First-principles data

We ran rev-vdW-DF2 on the dissociation of C<sub>2</sub>H<sub>2</sub>* into CHC* and H* on the Si-terminated TiSi(210) surface (lattice parameters b < c < a) and found that its breaking C-H bond distance at the TS is 1.56 Å, its absolute value of the transition-state imaginary frequency, frozen slab is 1110 cm^-1, its net charge on the adsorbate at the saddle point (Bader partitioning) is -1.97 e and its ΔZPE‡ (forward) is -0.17 eV. When the gas-phase dissociative electron attachment e⁻ + tBu-dad → (CH3)2CNCHCHNC(CH3)3⁻ + CH3 (parent molecule: 1,4-di-tert-butyl-1,4-diazabutadiene) is calculated with ωB97M-V//ωB97X-D3(BJ) (remark: not checked against measurements), the thermochemical threshold E<sub>th</sub>(0 K) is 1.69 eV. We ran HSE06 ΔSCF on r2SCAN geometries on a Ga atom (with a share of the trapped electrons; neighbours O at 1.86, 1.87 and 1.94 Å; nearest metal In at 2.76 Å; 1.69 Å from the defect) at an O vacancy (charge 0; the missing O was bonded to 2 In and 2 Ga; nearest metals Ga at 1.7 Å, In at 1.8 Å, In at 2.4 Å, Ga at 2.5 Å and In at 3.3 Å) in a-InGaZnO<sub>4</sub> at a low density of 5.53 g/cm³ (remark: not checked against measurements; a learned potential made the glass) and found that its Ga 2p chemical shift in binding energy, referenced to the average of all Ga sites in the defect-free film is -0.46 eV. We ran HSE06 on r2SCAN geometries on an O atom (bonded to 1 In, 1 Ga and 2 Zn; 2.77 Å from the defect) at interstitial H (charge -1; as H on metal; nearest metals Zn at 1.6 Å, Zn at 1.8 Å, In at 2.9 Å, Zn at 3.0 Å and In at 3.3 Å) in non-crystalline In–Ga–Zn oxide with [In]:[Ga]:[Zn] = 1:1:4 (remark: such values missed their lab check; a learned potential made the glass; usually not the lowest form at this charge) and found that its electric quadrupole coupling constant C_Q of the O-17 nucleus is -2.76 MHz. We ran r2SCAN+rVV10 on a Co atom (in a molecule with no bond to the surface; bonded to 5 C and Co; one of 2 alike) of intact adsorbed dicobalt hexacarbonyl tert-butylacetylene on amorphous SiO<sub>2</sub> surface at a coverage of 4.1 Si-CH<sub>3</sub> groups per nm² (surface coverage 0.69 nm⁻²) (remark: one small patch, and a learned potential made the glass) and found that its Co-C bond length (min) is 1.76 Å, its maximum bond distance r<sub>max</sub>(Co–C) is 1.97 Å, its cobalt–cobalt bond length is 2.45 Å and its height z (z = 0 at the top heavy atom of the adsorbate-free surface) is 2.3 Å. We ran r2SCAN-D4//ωB97X-D3(BJ) on an intermediate of the gas-phase insertion RhCl(CO)2 + SiF2 → Rh(SiClF2)(CO)2 (singlet, with both the old and the new bonds) (remark: not checked against measurements) and found that its H(298 K) − ΣH(free reactants, 298 K) is -223.7 kJ/mol. We ran ωB97M-V//ωB97X-D3(BJ) on the gas-phase dissociation GaHF⁻ → GaF + H⁻ (remark: not checked against measurements) and found that its 0 K dissociation energy is 1.76 eV. We ran HSE06-D3(BJ)//r2SCAN+rVV10 on the reaction SiH4(g) → SiH3* + H* (dissociative adsorption; SiH3 goes to the As atom and H to the Ga atom) at two bonded surface atoms (bare Ga and bare As) on clean GaAs(111)A-2×2 (1.66 nm² cell) (remark: not checked against measurements) and found that its adsorption energy before reaction (negative if bound) is -0.33 eV and its energy change on going from the separated reactants to the product is -0.12 eV.